Simulation summary

An In atom (neighbours O at 2.12, 2.15, 2.21 and 2.28 Å; H at 1.73 Å; nearest metal In at 3.28 Å; 1.73 Å from the defect) at interstitial H (charge -1; as H on metal; nearest metals In at 1.7 Å, Zn at 2.8 Å, In at 3.1 Å, Ga at 3.2 Å and Ga at 3.2 Å) in amorphous In-Ga-Zn-O (In:Ga:Zn = 3:2:1) was studied in LAK ΔSCF on r²SCAN geometries (remark: not checked against measurements; a learned potential made the glass; usually not the lowest form at this charge; without the cell's charged background, about 0.2 eV higher per unit of positive charge), where its In 3d chemical shift in binding energy, referenced to the average of all In sites in the defect-free film equals -0.46 eV.
The reaction C3H9OSi* + H* → C3H10OSi at a full inhibitor layer of (dimethylamino)trimethylsilane (bound by SiMe3(NMe2) + H* → SiC3H9* + C2H7N; 2.7 per nm²) on amorphous Al2O3 with 7.2 OH per 100 Å² of surface (1.11 nm² cell) was studied in transition-state theory on optB88-vdW//r²SCAN+rVV10 (remark: r2SCAN+rVV10 missed its lab check on layers' densities and losses; one patch of a glass that a learned potential made; the slab has a lower form), where its Arrhenius activation energy for the forward reaction (250 °C) equals 0.42 eV, its log10 k_fwd (k_fwd in s⁻¹) at 250 °C equals 8.8, its log10 kr (reverse reaction, kr in s⁻¹) at 250 °C equals 12.9, its Ea for desorption of the gaseous product (Arrhenius, 250 °C) equals 1.32 eV and its log10 of the desorption rate constant of the gaseous product in s⁻¹ at 250 °C equals 6.4.
Within r²SCAN+rVV10, a 4-atom Ir cluster on α-cristobalite SiO2(101) at 4.9 Cl nm⁻² (lowest heaped or upright form) (remark: the heaped form may be barely stable, or a saddle) is found to have a shortest Ir-Ir bond length in the cluster of 2.28 Å, a closest contact with a surface Cl atom of 2.36 Å, a cluster net charge from Bader analysis of -0.06 e, a net spin magnetization of the cluster by Hirshfeld partitioning of 2.0 μB and a binding energy of the cluster to the surface, relative to the free cluster in the same frozen geometry (positive if bound) of 1.38 eV.
A Ga atom (bonded to 4 O; 3.87 Å from the defect) at an O vacancy (charge 0; the missing O was bonded to 2 In, 1 Ga and 1 Zn; nearest metals Zn at 1.5 Å, In at 1.9 Å, Ga at 2.1 Å, In at 3.0 Å and Ga at 3.6 Å) in amorphous phase of InGaZnO4 (3 K/ps quench) was studied in LAK on r²SCAN geometries (remark: such values missed their lab check; a learned potential made the glass; includes a lasting rearrangement of the glass), where its ⁷¹Ga quadrupolar coupling constant C_Q equals 31.2 MHz.
Ru at the Σ5 (210)/[001] symmetric tilt GB in body-centred cubic Mo (one solute atom per 0.89 nm²) was studied in DFT (PBEsol) (remark: the same calculation in r2SCAN missed its lab check), where its E_seg at the most favorable segregation site, relative to a substitutional site in bulk Mo (negative if bound) equals -0.92 eV.
A B dopant on a C site in zinc-blende SiC (3C polytype, charge 0, spin 1/2, about C1 symmetry, nucleus: Si with 3 C at 1.89 to 1.90 Å and 1 B at 1.92 Å, 1.92 Å from the atom with the most spin) was studied in hybrid DFT (HSE06) (remark: the isotropic part lacks core polarization), where its ²⁹Si Fermi contact term equals 21.1 MHz and its anisotropic ²⁹Si hyperfine constant b (A∥ = a + 2b) equals -0.21 MHz.
H interstitial near the interface of SiO2 and Si0.75Ge0.25(110) strained to Si (5.2 Å into the amorphous SiO2 from interface 2, bonded to 1 O at charge +1, bonded to 1 Si at charge -1, Fermi level at the VBM of Si0.75Ge0.25, against H2 molecules) was studied in DFT (r2SCAN) (remark: one site in one model; not checked against measurements), where its formation energy of the 0 charge state equals 2.30 eV.
the gas-phase reaction Be(OtBu)2 → Be(OH)(OtBu) + Me2C=CH2 was studied in PBE0-D3(BJ), where its magnitude of the imaginary frequency at the transition state equals 1691 cm-1, its breaking C-H bond length in the transition state equals 1.289 Å, its breaking O-C bond length in the transition state equals 2.058 Å and its transition-state O-H bond length (bond being formed) equals 1.357 Å.
Within harmonic transition-state theory on RPBE//rev-vdW-DF2, the reaction PH* → H* + P* on Si-terminated CoSi2(111) is found to have a log10 k_fwd (s⁻¹) at 200 °C of 7.0, a log10 k_fwd (s⁻¹) at 300 °C of 8.1, a log10 k_fwd (s⁻¹) at 400 °C of 8.9 and a lg(k_rev/s⁻¹) at 300 °C, site-normalised, unit coverages of 7.2.
A surface F atom (bonded to 2 Zn; 0.6 Å below the surface's top heavy atom; one of 4 alike) of fluorinated wurtzite ZnO(10-10), with 11.9 F per nm² was studied in PBEsol ΔSCF on r²SCAN+rVV10 geometries (remark: its lab check passed, but had no case like this; the surface is metastable, as it has a lower form), where its EB(F 1s) (E_vac = 0, calibrated to one experimental line) equals 691.03 eV.
Within scalar-relativistic ωB97M-V, an isolated Sr⁰–Cd⁰ atom pair (lowest electronic state found, relative to the separate atoms) (remark: not checked against measurements) is found to have an interaction potential at an internuclear distance of 0.3 Å of 10805.9 eV, an interaction potential at an internuclear distance of 0.35 Å of 7382.7 eV, an interaction potential at an internuclear distance of 0.4 Å of 5192.6 eV, an interaction potential at an internuclear distance of 0.45 Å of 3660.0 eV, an interaction potential at an internuclear distance of 0.5 Å of 2661.5 eV and an interaction potential at an internuclear distance of 0.6 Å of 1523.7 eV.
Within scalar-relativistic CCSD(T), an isolated pair of neutral S and Cr atoms (lowest electronic state found, spin-unrestricted) (remark: unlike r2SCAN's) is found to have a 2M_S at R = 0.4 Å of 0.00, a 2M_S at R = 0.8 Å of 2, a 2M_S at R = 0.9 Å of 0.00, a 2M_S at R = 1 Å of 4, a 2M_S at R = 1.2 Å of 2 and a 2M_S at R = 1.4 Å of 2.
A B dopant on an Al site in zinc-blende AlP (F-43m) (neutral, 1e20 defects/cm³) was studied in PBEsol (partly with r²SCAN force constants) + T-matrix and Boltzmann transport (remark: the same calculation in r2SCAN missed its lab check), where its lattice thermal conductivity κL at 300 K for a boundary mean free path of 20 nm equals 9.69 W/(m K), its lattice thermal conductivity κL at 300 K for a boundary mean free path of 100 nm equals 20.0 W/(m K) and its lattice thermal conductivity κL at 300 K for a boundary mean free path of 1000 nm equals 38.2 W/(m K).
a β-Ga2O3(010) slab in vacuum (9 cation layers, bulk space group C2/m) (indexed on a 12.2 × 3.0 × 5.8 Å cell, bare) was studied in r²SCAN+rVV10 (remark: this method missed its lab check), where its interlayer relaxation between cation layers 1 and 2 relative to the bulk (numbered from the surface, averaged over both faces) equals 0.2 %, its interlayer relaxation between cation layers 2 and 3 relative to the bulk (numbered from the surface, averaged over both faces) equals -0.4 %, its interlayer relaxation between cation layers 3 and 4 relative to the bulk (numbered from the surface, averaged over both faces) equals 0.5 % and its interlayer relaxation between cation layers 4 and 5 relative to the bulk (numbered from the surface, averaged over both faces) equals -0.1 %.
A vacancy of N in wurtzite AlN (P63mc) (net spin 1 μB at charge 0 and 0 μB at charge -1) was studied in HISS + one-dimensional multiphonon theory with HSE06 coupling (remark: the spin is unsure; such values missed their lab check badly, and real capture can be far faster), where its direct multiphonon-emission cross section for conduction-band electron capture at 300 K, q = 0 equals 2.3e-16 cm².
Li on Hf's site in monoclinic HfO2 (P21/c) (net spin 1 μB at charge -2 and 0 μB at charge -3) was studied in hybrid DFT (HSE06) (remark: one charge is never the lowest (negative U)), where its mass-weighted lattice relaxation ΔQ between the -2 and -3 charge states equals 3.05 amu^½ Å and its largest shift in atomic position between the relaxed -2 and -3 charge states equals 0.27 Å.
A Sn dopant on an In site in cubic InP (F-43m) (charge +1, no free-carrier scattering) was studied in r²SCAN + T-matrix and Boltzmann transport (remark: this method missed its lab check on dopants that give free carriers; the defect's scattering is probably a little low), where its defect density required to reduce the lattice thermal conductivity by 10% at 300 K equals 4.7e+19 cm^-3 and its defect density required to reduce the lattice thermal conductivity by 50% at 300 K equals 7.5e+20 cm^-3.
Within LAK + Landauer transport, F at the symmetric Σ9 (221)[1-10] tilt GB in Rh (fcc) (substituting for Rh, 2.31 solute atoms per nm²) (remark: the same calculation in r2SCAN missed its lab check on pure metals' clean boundaries; may not be converged) is found to have a solute contribution to the specific grain boundary resistance of 0.047 fΩ m², an AR of 0.443 fΩ m², an electron reflection coefficient R (mean) of 50.2 % and a G/A (Landauer) of 1.132 ×10¹⁵ S/m².
A Ga atom (bonded to 4 O; 3.42 Å from the defect) at interstitial H (charge +1; as a hydroxyl; nearest metals In at 2.7 Å, Ga at 2.9 Å, In at 2.9 Å, Ga at 3.2 Å and Ga at 3.3 Å) in amorphous In-Ga-Zn-O (In:Ga:Zn = 1:2:1) was studied in DFT (r2SCAN) (remark: not checked against measurements; a learned potential made the glass; includes a lasting rearrangement of the glass; without the cell's charged background, about 0.2 eV higher per unit of positive charge; with the core hole its sign may differ), where its Ga 1s binding energy shift without final-state effects, relative to the Ga average in the defect-free film equals 0.27 eV and its initial-state chemical shift of the Ga 1s XPS binding energy from the same atom's defect-free value equals -0.01 eV.
planar-constrained hexagonal h-Al0.67Sc0.33N with 33.3% of the cations replaced by Ga (stress-free, one quasi-random Sc16Al16Ga16N48 cell) was studied in r²SCAN+rVV10, where its ECN of N equals 4.4 and its average bond length lav of N equals 2.027 Å.
Within DFT (r2SCAN), a Zn atom (bonded to 5 O at 1.99 to 2.35 Å) in amorphous gallium zinc oxide with an atomic Ga:Zn ratio of 1:1 (defect-free, quenched sample 1) (remark: such values missed their lab check; a learned potential made the glass) is found to have a ⁶⁷Zn quadrupole coupling constant (C_Q) of -14.8 MHz and an EFG asymmetry parameter η of 0.73.
Within ωB97M-V//ωB97X-D3(BJ), gaseous SnOCl2 (name: dichlorooxotin) is found to have a Sn 5s character of the excess-electron orbital in the relaxed anion of 34 %, a Cl 3p character of the excess-electron orbital in the relaxed anion of 28 %, a Sn 5p character of the excess-electron orbital in the relaxed anion of 25 %, an O 2p character of the excess-electron orbital in the relaxed anion of 10 %, an excess-electron orbital weight outside the occupied free-atom shells (relaxed anion) of 4 % and a r.m.s. radius of the attached electron's orbital in the geometry-optimised anion of 2.0 Å.
A C atom (in C2H6Si; bonded to 3 H and Si, and to Ru of the surface) of the adsorbed product of the step SiMe3* → SiMe2* + Me* (earlier: SiMe3(NMe2) dissociates at its bond to NMe2) on uncovered (0001) face of ruthenium (coverage 0.99 per nm²) was studied in r²SCAN+rVV10 (remark: the product may have lower forms), where its minimum bond distance r_min(C–H) equals 1.09 Å, its largest bond length d(C–H) equals 1.12 Å, its d_C-Si equals 1.93 Å, its bond length between adsorbate C and surface Ru equals 2.56 Å and its vertical distance above the highest heavy atom of the adsorbate-free surface equals 2.6 Å.
One impact of a neutral 15 eV Ar atom on Si(100)-(2×1), with one Cl on each dimer atom (incident along the normal, aimed at a point 0.1 Å from the middle of the widest gap between the top atoms, on a line that passes 1.90 Å from Si 1.2 Å below the top and 0.15 Å from Si 2.5 Å below the top, slab at 0 K, at the moment of the greatest force on the projectile) was studied in r²SCAN molecular dynamics (remark: the total energy wasn't well conserved; one trajectory, not a mean), where its E_kin of the projectile equals 3.28 eV.